| crystal | symmetry | method | result |
|---|---|---|---|
| CN<sub>2</sub>Nb<sub>3</sub> | P-62m | PET-OMAD-S (machine-learned potential) | shear modulus (VRH average) 175.4 GPa; E<sub>VRH</sub> 437.4 GPa; elastic stiffness c11 496.1 GPa; elastic stiffness c12 163.8 GPa; elastic stiffness c13 152.7 GPa; elastic stiffness c33 683.7 GPa |
| CdF<sub>6</sub>He<sub>2</sub>Ti | Fm-3m | DFT (LDA) | shear modulus (VRH average) 26.16 GPa; E<sub>VRH</sub> 71.50 GPa; elastic stiffness c11 201.3 GPa; elastic stiffness c12 33.39 GPa; elastic stiffness c44 8.68 GPa |
| Cs<sub>3</sub>Ni<sub>2</sub>O<sub>4</sub>Rb | Amm2 | PET-OMat-S (machine-learned potential) | shear modulus (VRH average) 8.91 GPa; E<sub>VRH</sub> 23.73 GPa; maximum phonon frequency at Γ (simulation cell) 761.5 cm^-1; excess enthalpy over a mechanical mixture of I4/mmm Cs<sub>2</sub>NiO<sub>2</sub> and I4/mmm Rb<sub>2</sub>NiO<sub>2</sub> 5.636 meV/atom; isotropic Poisson ratio (VRH) 0.332; longitudinal sound velocity v<sub>l</sub> (polycrystalline) 2.906 km s⁻¹ |
| InLuN<sub>2</sub> | I4<sub>1</sub>/amd | PET-OMAD-S+D3(BJ) (machine-learned potential) | shear modulus (VRH average) 122.0 GPa; E<sub>VRH</sub> 301.2 GPa; elastic stiffness c11 309.5 GPa; elastic stiffness c12 83.61 GPa; elastic stiffness c13 142.7 GPa; elastic stiffness c33 364.4 GPa |